Simulation summary

| Compound | Symmetry | Theory | Result |
|---|---|---|---|
| ScAu2Al2 | No. 139 | r2SCAN meta-GGA | nearest neighbours (Au–Al) 2.57 Å; nearest neighbours (Sc–Au) 3.08 Å |
| Cs2YHg3F12 | No. 166 | r2SCAN meta-GGA | nearest neighbours (Y–F) 2.17 Å; nearest neighbours (Hg–F) 2.19 Å; nearest neighbours (Cs–F) 3.05 Å |
| Mg3Ag4Al | No. 166 | r2SCAN meta-GGA | nearest neighbours (Ag–Al) 2.77 Å; nearest neighbours (Mg–Ag) 2.79 Å |
| RbAsSe2 | No. 15 | r2SCAN+rVV10 | nearest neighbours (As–Se) 2.30 Å; nearest neighbours (Rb–Se) 3.41 Å |
| Sr2GaGeSe5 | Cmc21 | r2SCAN+rVV10 | nearest neighbours (Ga–Se) 2.37 Å; nearest neighbours (Ge–Se) 2.44 Å; nearest neighbours (Sr–Se) 3.09 Å |
| La3Rh2Cu2Si4 | No. 71 | r2SCAN meta-GGA | nearest neighbours (Cu–Si) 2.38 Å; nearest neighbours (Rh–Si) 2.43 Å; nearest neighbours (La–Si) 3.17 Å; nearest neighbours (La–Cu) 3.18 Å |
| Sr2Ag3In6 | No. 189 | r2SCAN meta-GGA | nearest neighbours (Ag–In) 2.74 Å; nearest neighbours (Sr–Ag) 3.53 Å |
| MnAu5Al | P4/mmm | r2SCAN meta-GGA | nearest neighbours (Au–Al) 2.59 Å; nearest neighbours (Au–Au) 2.88 Å; nearest neighbours (Mn–Au) 2.88 Å |
| Mg2MnCr3S8 | No. 166 | r2SCAN meta-GGA | nearest neighbours (Cr–S) 2.42 Å; nearest neighbours (Mg–S) 2.42 Å; nearest neighbours (Mn–S) 2.46 Å |
| BiZn2ScO6 | No. 146 | r2SCAN meta-GGA | nearest neighbours (Zn–O) 2.00 Å; nearest neighbours (Sc–O) 2.07 Å; nearest neighbours (Bi–O) 2.09 Å |
| ScPt2Ga | No. 194 | r2SCAN meta-GGA | nearest neighbours (Pt–Ga) 2.58 Å; nearest neighbours (Sc–Pt) 2.83 Å |
| Ir2InB2 | No. 70 | r2SCAN meta-GGA | nearest neighbours (Ir–B) 2.08 Å; nearest neighbours (Ir–In) 2.87 Å |
| MgCoGeO4 | No. 74 | r2SCAN+U | nearest neighbours (Ge–O) 1.85 Å; nearest neighbours (Mg–O) 1.96 Å; nearest neighbours (Co–O) 2.05 Å |
| Zr2RuPd | No. 123 | r2SCAN meta-GGA | nearest neighbours (Zr–Ru) 2.82 Å; nearest neighbours (Zr–Pd) 2.90 Å |
| BaPd2Ag | No. 166 | r2SCAN meta-GGA | nearest neighbours (Pd–Ag) 2.72 Å; nearest neighbours (Ba–Pd) 2.99 Å |
| Ni5SnGe | No. 123 | r2SCAN meta-GGA | nearest neighbours (Ni–Ge) 2.33 Å; nearest neighbours (Ni–Ni) 2.60 Å; nearest neighbours (Ni–Sn) 2.60 Å |
| YMgAl | P63/mmc | r2SCAN meta-GGA | nearest neighbours (Y–Al) 2.93 Å; nearest neighbours (Mg–Mg) 3.09 Å |
| tetragonal rubidium hexaiodotellurate | - | r2SCAN+rVV10 | nearest neighbours (Te–I) 2.95 Å; nearest neighbours (Rb–I) 3.77 Å |
| La3NiPd3 | No. 44 | r2SCAN meta-GGA | nearest neighbours (Ni–Pd) 2.47 Å; nearest neighbours (La–Ni) 2.82 Å; nearest neighbours (Pd–Pd) 2.82 Å; nearest neighbours (La–Pd) 3.02 Å |
| Ba2AgAu4Si3 | No. 115 | r2SCAN meta-GGA | nearest neighbours (Au–Si) 2.51 Å; nearest neighbours (Ag–Au) 2.71 Å; nearest neighbours (Ba–Au) 3.45 Å |
| ScHfCoNi | No. 216 | r2SCAN meta-GGA | nearest neighbours (Hf–Co) 2.74 Å; nearest neighbours (Sc–Co) 2.74 Å; nearest neighbours (Sc–Ni) 2.74 Å |
| Ac2CrO6 | C2/c | r2SCAN meta-GGA | nearest neighbours (Cr–O) 1.64 Å; nearest neighbours (Ac–O) 2.47 Å |
| HfZr2Pd4As4 | No. 6 | r2SCAN meta-GGA | nearest neighbours (Pd–As) 2.46 Å; nearest neighbours (Zr–As) 2.65 Å; nearest neighbours (Hf–As) 2.75 Å |
| TlErCr2O8 | No. 164 | r2SCAN meta-GGA | nearest neighbours (Cr–O) 1.59 Å; nearest neighbours (Er–O) 2.21 Å; nearest neighbours (Tl–O) 2.96 Å |